Calculated properties

| Crystal | Space group | System | Method | Remark | Result |
|---|---|---|---|---|---|
| CSe2 | Pa-3 | under 2 GPa pressure | HSEsol | - | electron effective mass 1.28 m0 |
| Ba6Mo2N6O | R-3 | - | HSE | - | theoretical energy gap 1.35 eV |
| Pb3Sn3S4Se2 | P3m1 | - | r²SCAN+SOC | - | ΔH_f -0.49 eV/atom |
| SnSi7 | R-3m | - | GGA-PBEsol | - | atomic volume 21.3 Å³/atom |
| Ge4SSe2Te | I-4m2 | - | PET-MAD-S 1.6 (machine-learned potential) | - | ΔH_f -0.07 eV/atom |
| Ni3Ag3Ga2 | Pmmm | - | HSE | - | atomic volume 14.0 Å³/atom |
| MgZn3S3Te | P3m1 | +2.25% shear, axes [0001] and [1-100] | GGA-PBEsol | - | electron effective mass 0.16 m0 |
| TiNbF6 | Fm-3m | - | r²SCAN | doubtful: a missing or small moment may come from starting with too little spin, or none | mean nearest-neighbour distance 2.006 angstrom |